formula & symmetry & system & measured & method & result \\
\hline
Mg2TiO4 & P4122, no. 91 & - & Mg2TiO4 (Fd-3m): linear thermal expansion coefficient = 10.1 10⁻⁶/K (298 to 773 K) & r2SCAN, quasi-harmonic to first order & mean linear thermal expansion coefficient at 300 K from r2SCAN 7.7 ×10⁻⁶ K⁻¹; average linear thermal expansion coefficient from 300 to 1000 K calculated with r2SCAN 9.6 ×10⁻⁶ K⁻¹; Grüneisen γ (300 K, r²SCAN) 1.27; thermal pressure coefficient αK_T at 300 K calculated with r²SCAN 3.57 MPa/K \\
ZrTa2N & P4/nmm & (001) surface & - & DFT-r2SCAN & WF 2.89 eV \\
Nb4CN3 & Pm-3m & - & - & DFT-r2SCAN & calculated density 8.14 g/cm³; ΔE vs. competing phases 170 meV/atom; cohesive energy per atom 6.96 eV per atom; Fermi-level density of states 0.46 per eV per atom \\
ordered Mg0.75Zn0.25S & Pmn21, no. 31 & - & - & DD-RSH-CAM with spin-orbit coupling & calculated smallest vertical gap relative to the band gap Eg, both from DD-RSH-CAM 0.00 eV \\
Sc2CO & R-3m & - & - & r2SCAN+rVV10 & enthalpy of formation -2.17 eV per atom \\
AgCuZnSnTe4 & I-4 & - & - & DFT-r2SCAN & volume per atom 30.4 Å3/atom \\
Mg2VRh5B2 & P4/mbm, no. 127 & - & - & DFT-PBEsol & enthalpy of formation -0.54 eV per atom \\
Y2AgZn16 & R3m, no. 160 & - & - & DFT-r2SCAN & fraction of the positive contribution to thermal expansion canceled by modes with negative Grüneisen parameters at 300 K (r2SCAN) 0.00 %; fully quasi-harmonic mean linear thermal expansivity at T = 300 K computed with r2SCAN 20.7 ×10⁻⁶ K⁻¹; Young's modulus × (r2SCAN average linear CTE at 300 K)² 46.3 J/(m³ K²) \\
TiSe5 & Cmcm, no. 63 & - & - & DFT-r2SCAN & volume per atom 25.5 Å3/atom \\
Ba2Cu2O3 & C2/m, no. 12 & - & - & DFT-HSE06 & enthalpy of formation -1.75 eV per atom \\
Sr2IrZnGe6 & P4mm, no. 99 & - & - & Meep, on r2SCAN & photomask dense-line image contrast 92.5 %; reticle-induced offset in best focus between two pitches 12.6 nm \\
NaInGeSe4 & I-4, no. 82 & - & - & G0W0@r2SCAN, before the exciton & calculated QP gap Eg (G₀W₀, no e–h interaction) 3.11 eV \\
Sb3AsTe2 & C2/c, no. 15 & - & - & r2SCAN+rVV10 & calculated density 6.74 g/cm³; ΔE vs. competing phases 126 meV/atom; cohesive energy per atom 2.69 eV per atom; Fermi-level density of states 0.55 per eV per atom \\
Bi3TaO7 & P-1, no. 2 & - & - & a fit to the RPA's screening (on r2SCAN's bands) & range-separation parameter μ 1.31 Å⁻¹ \\
Sr12Al14O33 & P1, no. 1 & - & - & DFT-HSE06 & volume per atom 15.9 Å3/atom \\
D011 NiAl3 & - & - & - & isotropic Eliashberg theory in r2SCAN & Tc from the isotropic Eliashberg equations using r2SCAN with any SOC correction applied 0.0 K \\
Egyptian blue (CaCuSi4O10) & - & - & - & r2SCAN+U & thermal-conductivity-weighted median phonon mean free path Λ50 at 300 K (Boltzmann transport, r2SCAN with Hubbard U) 2.3 nm; four-phonon contribution to the total scattering rate of heat-carrying phonons at 300 K (BTE, r2SCAN+U) 28.5 % \\
Ti6GaSb & Amm2, no. 38 & - & - & DFT-r2SCAN & shear modulus 53 GPa; Young's modulus (Y) 139 GPa \\
Ac3SnSe2 & P-3m1, no. 164 & - & - & r2SCAN+rVV10 & hyperbolic bandwidth 0.00 eV; CIELAB chroma 1; L* 60; redness (a*) 0.00; CIE b* 1; lowest plasma energy Ep over electric-field directions 2.54 eV \\
LaI2Br & Cmcm, no. 63 & temperature: 300 & - & Boltzmann equation in the hybrid HSE06+D3 & average lattice thermal conductivity at 300 K from the Boltzmann transport equation (HSE06) 2.09 W/m-K; lowest principal lattice thermal conductivity (LTC) at 300 K from an HSE06 phonon BTE calculation 0.87 W/m-K; anisotropy factor κ_lat(max)/κ_lat(min) at T = 300 K from the BTE with the HSE06 hybrid functional 3.18; average phonon linewidth-to-frequency ratio at 300 K from the Boltzmann transport equation with HSE06 1.88 %; ratio of coherences' conductivity κC to total lattice thermal conductivity at 300 K (Boltzmann equation, HSE06) 4.56 % \\
Fe5Pd7 & P4/mmm, no. 123 & - & - & r2SCAN, Reuss's bound at 300 K & r2SCAN Reuss-averaged bulk modulus at 300 K 169.1 GPa \\
Ta3Ni7 & C2/m, no. 12 & - & - & r2SCAN+rVV10 & calculated density 12.76 g/cm³; ΔE vs. competing phases 26 meV/atom; cohesive energy per atom 6.25 eV per atom; Fermi-level density of states 0.41 per eV per atom \\
pyrochlore La2Hf2O7 & Fd-3m, no. 227 & - & La2Hf2O7 (pyrochlore, Fd-3m): optical gap = 5.55 eV (film, indirect, annealed at 950 C, transmittance Tauc plot) & DD-RSH-CAM with spin-orbit coupling & calculated E_gap 7.12 eV \\
Ni3In7 & Im-3m, no. 229 & - & - & DFT-r2SCAN & shear modulus 48 GPa; Young's modulus (Y) 121 GPa \\
PdSbSe & P213, no. 198 & - & - & the Boltzmann equation for a metal (r2SCAN, scaled by Ziman's formula, with PBEsol's spin-orbit correction) & phonon-limited resistivity at 77 K from the Ziman formula (r2SCAN, including any spin-orbit correction) 8.25 μΩ cm \\
Pd6SnBi2 & Pnma, no. 62 & - & - & r2SCAN+rVV10 & lowest zone-center optical phonon frequency -13 cm^-1; highest Γ-point phonon frequency without LO–TO splitting 195 cm^-1 \\
YZr3N4 & Pm-3m, no. 221 & - & - & DFT-r2SCAN & B0 238 GPa \\
CoRu6Si & P4/mmm, no. 123 & - & - & DFT-r2SCAN & B0 290 GPa \\
YPt2Au3 & P6/mmm, no. 191 & - & - & DFT-r2SCAN & B0 158 GPa \\
CaRhAl & Pbcm, no. 57 & - & - & DFT-r2SCAN & magnetization M 0.00 μB per atom \\
PbHgSe & Cmme, no. 67 & - & - & r2SCAN+rVV10, from the optical spectrum & conduction-electron plasma energy 2.85 eV \\
MnFeGa & P3m1, no. 156 & - & - & DFT-r2SCAN & volume per atom 13.2 Å3/atom \\